Computed values

r2SCAN+rVV10//rev-vdW-DF2 predicts that tmeda adsorbed on Co/Si-terminated CoSi(100) precovered with 15.4 Si per nm² (1.56 nm² cell, tmeda: tetramethylethylenediamine) (remark: the same calculation in rev-vdW-DF2 missed its lab check on clean surfaces; the surface itself rearranges; an adsorbed state may be short-lived; the layer is metastable; the slab's lower magnetic state isn't used) has an E_ads (negative if bound) of -1.35 eV.
r2SCAN molecular dynamics predicts that the recoil ejection of Cl from the surface of HCl-modified H:Si(100)-(2×1) (2.5 added HCl/nm², originally one H per dimer atom) (kick along the outward normal to the Cl atom, which has 1 Cl-Si bond to the surface and is outermost, 1.18 nm² cell at 0 K, one trajectory after a recoil of 4.792 eV) has a peak magnitude of the restoring force acting on the Cl recoil of 2.73 eV/Å, a height of the Cl atom above its initial position when the force peaks of 2.12 Å, an ejection angle from the surface normal as the Cl2(SiH) clears the surface of 47 degrees, a lateral kinetic energy of Cl2(SiH) as it clears the surface of 0.13 eV, an E_kin (rot. + vib.) of the outgoing Cl2(SiH) as it escapes the surface of 0.76 eV and a kinetic energy Ek of the slab as the Cl2(SiH) comes free of the surface of 0.31 eV.